DFT results

At the DFT (PBEsol) level, the band of the Si-Si stretch of SiH2 bonded to two Si (mixed with the motion of the slab's own bonds; the lower in wavenumber of 2 such; one mode per cell) at the reacting site before the step SiH2* → Si* + H2(g) (bridging the two atoms of one dimer (Si and Si)) on (001)-oriented silicon (2×1 surface, bare apart from the active site) (2.4 nm² supercell) (remark: not checked against measurements; less sure, as it couples to atoms that were held) shows an IR intensity per cell with the field normal to the surface of 0.0 km/mol.
According to HSE06-D3(BJ), the band of the symmetric Si-C stretch of CH3 bonded to Si (mixed with the skeletal bend at Al bonded to six O; one mode per cell) at the reacting site after the step O-H* + SiMe3Cl → O-SiMe3* + HCl on hydroxyl-terminated α-Al2O3(0001) (15.3 μ-OH/nm²) (1.4 nm² supercell) (remark: not checked against measurements; the product may have lower forms; less sure, as it couples to atoms that were held) has an IR intensity per cell with the field normal to the surface of 29 km/mol.
At the r2SCAN+rVV10 level, the band of the C-H stretch of CH2 bonded to C and N (the 3rd highest in wavenumber of 3 such; 4 modes per cell) at the reacting site after the step N-H* + Hf(NEtMe)4 → N-Hf(NEtMe)3* + HNEtMe on (NH2 + H)/AlN(10-10) at full coverage (one NH2 atop each surface Al, one H atop each surface N) (0.9 nm² supercell) (remark: not checked against measurements; noisy force constants; the product may have lower forms) shows an IR intensity per cell with the field normal to the surface of 67 km/mol.
At the DFT (PBEsol) level, the band of the Si-O stretch of OH bonded to Si (mixed with the motion of the slab's own bonds; the lower in wavenumber of 2 such; one mode per cell) at the reacting site before the step O-SiHCl2* + H2O → O-SiHCl(OH)* + HCl (earlier: SiHCl3 binds at O-H and loses Cl as HCl) on a-SiO2 (4.1 OH/nm²) (1.5 nm² supercell) (remark: not checked against measurements; one small patch, and a learned potential made the glass; rough, from few k-points) shows an IR band intensity per simulation cell (sum over both field directions parallel to the surface) of 420 km/mol.
According to r2SCAN+rVV10, the band of the twist of NH2 bonded to two Si (mixed with the Mo-N stretch of N bonded to Mo and Si; one mode per cell) at the reacting site after the step N-H* + MoCl5 → N-MoCl4* + HCl on β-Si3N4(0001) with 6.0 NH2 and 6.0 NH per nm² (1.5 nm² cell) (remark: not checked against measurements; the product may have lower forms) has an IR intensity per cell with the field normal to the surface of 73 km/mol.
At the rev-vdW-DF2 level, the band of the antisymmetric deformation of CH3 bonded to N (the lower in wavenumber of 2 such; 2 modes per cell) at the reacting site after the step Hf(NMe2)4 → Hf(NMe2)3* + NMe2* on bare ruthenium (0001) substrate (1.0 nm² supercell) (remark: not checked against measurements; the product may have lower forms) shows an IR intensity per cell with the field normal to the surface of 0.6 km/mol.
At the r2SCAN+rVV10 level, the band of the wag of PH2 bonded to Ge (one mode per cell) at the reacting site after the step PH3(g) → PH2* + H* (at two bonded surface atoms (bare Ge and bare Ge)) on otherwise H-saturated Ge(110) surface (1.4 nm² supercell) (remark: not checked against measurements; this method's intensities are noisy on Si and Ge, and weak ones by twofold or more; the product may have lower forms) shows an IR intensity per cell with the field normal to the surface of 3.1 km/mol.
At the rev-vdW-DF2 level, the band of the symmetric Si-H stretch of SiH3 bonded to Si (one mode per cell) at the reacting site after the step SiH4(g) → SiH3* + H* (at the two atoms of one dimer (bare Si and bare Si)) on clean Si0.75Ge0.25(001)-2×1 (2.4 nm² supercell) (remark: not checked against measurements; the product may have lower forms) shows an IR intensity per cell with the field normal to the surface of 3.5 km/mol.
According to r2SCAN+rVV10, the band of the Hf-O stretch of OH bonded to Hf (mixed with the torsion of OH bonded to Hf; one mode per cell) at the reacting site before the step OH* + CF3COOH → O2CCF3* + H2O on HfO2(-111) (monoclinic, hydroxylated, terminal OH 2.3/nm², bridging OH 2.3/nm²) (1.3 nm² supercell) (remark: not checked against measurements) has an IR intensity per cell with the field normal to the surface of 2.7 km/mol.
At the r2SCAN+rVV10 level, the band of the O-H stretch of hydrogen-bonded OH bonded to two Ga (the 4th highest in wavenumber of 4 such; 2 modes per cell) on hydroxylated β-Ga2O3(010), with 5.8 terminal OH and 5.8 bridging OH per nm² (1.4 nm² cell) (remark: not checked against measurements; noisy force constants) shows an IR intensity per cell with the field normal to the surface of 200 km/mol.
According to DFT (PBEsol), the band of the In-F stretch of F bonded to two In (4 modes per cell) on fluorinated bixbyite In2O3(111), with 10.1 F per nm² (1.8 nm² cell) (remark: not checked against measurements; one of several forms of this termination; noisy force constants; less sure, as it couples to atoms that were held; rough, from few k-points) has an IR band intensity per simulation cell (sum over both field directions parallel to the surface) of 330 km/mol.
According to rev-vdW-DF2, the band of the Si-H stretch of SiH3 bonded to Si (the higher in wavenumber of 2 such; one mode per cell) at the reacting site after the step Si2H6(g) → Si2H5* + H* (at the two atoms of one dimer (bare Si and bare Si)) on clean Si0.25Ge0.75(001)-2×1 (2.5 nm² supercell) (remark: not checked against measurements; the product may have lower forms) has an IR intensity per cell with the field normal to the surface of 4.6 km/mol.
According to r2SCAN+rVV10, the band of the O-H stretch of hydrogen-bonded OH bonded to three Zn (4 modes per cell) on hydroxylated (10-10) face of wurtzite-phase ZnO with singly coordinated OH at 3.0 nm⁻², bridging OH at 3.0 nm⁻² and molecular H2O at 3.0 nm⁻² (1.3 nm² supercell) (remark: not checked against measurements) has an IR intensity per cell with the field normal to the surface of 450 km/mol.